DFT results

According to PBE0-D3(BJ)//ωB97X-D3(BJ), the gas-phase ion-pair formation e⁻ + CoMe2 → CoMe⁺ + CH3⁻ + e⁻ (remark: not checked against measurements) has a thermochemical threshold energy at 0 K of 9.65 eV.
According to PBE0-D3(BJ)//ωB97X-D3(BJ), the gas-phase reaction e + ZnCl(OH) → OH⁺ + ZnCl + 2e (remark: not checked against measurements) has a thermochemical threshold energy at 0 K of 16.92 eV.
At the B2GP-PLYP-D3(BJ)//ωB97X-D3(BJ) level, the gas-phase dissociative ionization e⁻ + NiI(NH2) → Ni(NH2) + I⁺ + 2 e⁻ (remark: not checked against measurements; includes a large, rough spin-orbit shift; spin-contaminated; an electronic state is unsure) shows a thermochemical threshold energy at 0 K of 13.73 eV.
According to PBE0-D3(BJ)//ωB97X-D3(BJ), non-resonant production of the Rh⁺/I⁻ ion pair by electron impact on gaseous RhI (remark: not checked against measurements; an atom's spin-orbit lowering may be too small) has a thermochemical threshold energy at 0 K of 7.22 eV.
At the B2GP-PLYP-D3(BJ)//ωB97X-D3(BJ) level, the gas-phase dissociative ionization e⁻ + SnMe3(OSiH3) → SnMe2(OSiH3)⁺ + CH3 + 2 e⁻ (remark: not checked against measurements) shows a thermochemical threshold energy at 0 K of 9.56 eV.
At the B2GP-PLYP-D3(BJ)//ωB97X-D3(BJ) level, the gas-phase dissociative electron attachment e⁻ + SiMe2Cl → SiMeCl⁻ + CH3 (remark: not checked against measurements) shows a thermochemical threshold energy at 0 K of 1.59 eV.
At the r2SCAN-D4//ωB97X-D3(BJ) level, the gas-phase dissociative ionization e⁻ + HfCp(OMe)3 → HfCp(OMe)2 + OCH3⁺ (rearranged) + 2 e⁻ (remark: not checked against measurements) shows a thermochemical threshold energy at 0 K of 12.09 eV.
According to CCSD(T)//ωB97X-D3(BJ), dissociative electron attachment to gas-phase BH₂(NH₂) forming NH₂⁻ and BH₂ (remark: not checked against measurements) has a thermochemical threshold energy at 0 K of 5.29 eV.
At the ωB97M-V//ωB97X-D3(BJ) level, the gas-phase dissociative ionization e⁻ + Zr(NMe2) → Zr⁺ + NMe2 + 2 e⁻ (remark: not checked against measurements; a ground state's spin is unsure; an atom's spin-orbit lowering may be too small) shows a thermochemical threshold energy at 0 K of 9.98 eV.
At the r2SCAN-D4//ωB97X-D3(BJ) level, the gas-phase dissociative electron attachment e⁻ + MoCl3(OtBu) → MoCl3 + OtBu⁻ (remark: not checked against measurements) shows a thermochemical threshold energy at 0 K of 1.85 eV.
According to PBE0-D3(BJ)//ωB97X-D3(BJ), the dissociative attachment of a free electron to TaCl₂I (gas phase, products TaCl₂⁻ and I) (remark: not checked against measurements; a ground state's spin is unsure) has a thermochemical threshold energy at 0 K of 2.00 eV.
At the B2GP-PLYP-D3(BJ)//ωB97X-D3(BJ) level, the gas-phase dissociative ionization e⁻ + GaF3(thf) → GaF3⁺ + THF + 2 e⁻ (thf: tetrahydrofuran) (remark: not checked against measurements) shows a thermochemical threshold energy at 0 K of 15.55 eV.
According to PBE0-D3(BJ)//ωB97X-D3(BJ), the gas-phase dissociative electron attachment e⁻ + RuCp(allyl)(CO) → RuCp(allyl)⁻ + CO (remark: not checked against measurements) has a thermochemical threshold energy at 0 K of 1.59 eV.
At the ωB97M-V//ωB97X-D3(BJ) level, the SnF₄⁺ + C₂H₄ + 2e⁻ channel in electron ionization of gas-phase SnF₄(C₂H₄) (remark: not checked against measurements) shows a thermochemical threshold energy at 0 K of 14.39 eV.
According to B2GP-PLYP-D3(BJ)//ωB97X-D3(BJ), the gas-phase DI channel e⁻ + IrF₂Cl₂ → 2e⁻ + IrF₂Cl⁺ + Cl (remark: not checked against measurements; a ground state's spin is unsure) has a thermochemical threshold energy at 0 K of 12.86 eV.
According to PBE0-D3(BJ)//ωB97X-D3(BJ), the electron-induced gas-phase heterolysis of CH₂(SiH₃)₂ to CH₂SiH₃⁺ and SiH₃⁻ with rearrangement of the cation (parent molecule: 1,3-disilapropane) (remark: not checked against measurements) has a thermochemical threshold energy at 0 K of 9.26 eV.
At the PBE0-D3(BJ)//ωB97X-D3(BJ) level, the gas-phase dissociative ionization e⁻ + Nb(NtBu)Br2 → Nb(NtBu)Br + Br⁺ + 2 e⁻ (remark: not checked against measurements) shows a thermochemical threshold energy at 0 K of 16.02 eV.
At the B2GP-PLYP-D3(BJ)//ωB97X-D3(BJ) level, the gas-phase DI channel e⁻ + SiClBr₃ → 2e⁻ + SiClBr₂⁺ + Br (remark: not checked against measurements) shows a thermochemical threshold energy at 0 K of 11.41 eV.
At the ωB97M-V//ωB97X-D3(BJ) level, the gas-phase DI channel e⁻ + SnCl₂Br → 2e⁻ + SnCl₂⁺ + Br (remark: not checked against measurements) shows a thermochemical threshold energy at 0 K of 11.21 eV.
At the ωB97M-V//ωB97X-D3(BJ) level, the gas-phase dissociative ionization e⁻ + LaF → La + F⁺ + 2 e⁻ (remark: not checked against measurements; includes a large, rough spin-orbit shift; spin-contaminated; an atom's spin-orbit lowering may be too small) shows a thermochemical threshold energy at 0 K of 24.09 eV.
At the r2SCAN-D4//ωB97X-D3(BJ) level, the gas-phase dissociative ionization e⁻ + MoO2Cl2(AsH3) → MoOCl2(AsH3)⁺ + O + 2 e⁻ (remark: not checked against measurements) shows a thermochemical threshold energy at 0 K of 13.20 eV.
At the B2GP-PLYP-D3(BJ)//ωB97X-D3(BJ) level, the gas-phase dissociative ionization e⁻ + V(O)Me3 → V(O)Me2⁺ + CH3 + 2 e⁻ (remark: not checked against measurements) shows a thermochemical threshold energy at 0 K of 10.42 eV.
At the PBE0-D3(BJ)//ωB97X-D3(BJ) level, the gas-phase dissociative electron attachment e⁻ + MoCp2(OMe) → MoCp2 + OCH3⁻ (remark: not checked against measurements) shows a thermochemical threshold energy at 0 K of 1.15 eV.
At the B2GP-PLYP-D3(BJ)//ωB97X-D3(BJ) level, the gas-phase ion-pair formation e⁻ + RhH(PF3)2 → Rh(PF3)2⁺ + H⁻ + e⁻ (remark: not checked against measurements) shows a thermochemical threshold energy at 0 K of 9.78 eV.
At the B2GP-PLYP-D3(BJ)//ωB97X-D3(BJ) level, the dissociative attachment of a free electron to TaO₂ (gas phase, products TaO⁻ and O) (remark: not checked against measurements; spin-contaminated) shows a thermochemical threshold energy at 0 K of 6.19 eV.
At the B2GP-PLYP-D3(BJ)//ωB97X-D3(BJ) level, the gas-phase dissociative electron attachment e⁻ + SeCl(OMe) → SeCl + OCH3⁻ (remark: not checked against measurements) shows a thermochemical threshold energy at 0 K of 0.82 eV.
According to r2SCAN-D4//ωB97X-D3(BJ), the gas-phase dissociative ionization e⁻ + SiH(NMe2) → Si(NMe2)⁺ + H + 2 e⁻ (remark: not checked against measurements) has a thermochemical threshold energy at 0 K of 9.65 eV.
At the r2SCAN-D4//ωB97X-D3(BJ) level, the gas-phase dissociative ionization e⁻ + Rh(acac)(chd) → Rh(chd)⁺ + acac + 2 e⁻ (acac: acetylacetonato, chd: 1,3-cyclohexadiene) (remark: not checked against measurements) shows a thermochemical threshold energy at 0 K of 10.43 eV.
According to CCSD(T)//ωB97X-D3(BJ), the gas-phase dissociative electron attachment e⁻ + ZnMe(OH) → Zn(OH)⁻ + CH3 (remark: not checked against measurements) has a thermochemical threshold energy at 0 K of 1.76 eV.
According to CCSD(T)//ωB97X-D3(BJ), the gas-phase dissociative electron attachment e⁻ + VOCl2 → VOCl + Cl⁻ (remark: not checked against measurements; some of this molecule's thresholds have a large triples correction) has a thermochemical threshold energy at 0 K of 0.73 eV.
According to CCSD(T)//ωB97X-D3(BJ), the gas-phase dissociative ionization e⁻ + GeF(NH2) → GeF + NH2⁺ + 2 e⁻ (remark: not checked against measurements) has a thermochemical threshold energy at 0 K of 15.03 eV.
According to PBE0-D3(BJ)//ωB97X-D3(BJ), the gas-phase dissociative ionization e⁻ + InMe2(NMe2) → InMe2⁺ + NMe2 + 2 e⁻ (remark: not checked against measurements) has a thermochemical threshold energy at 0 K of 8.35 eV.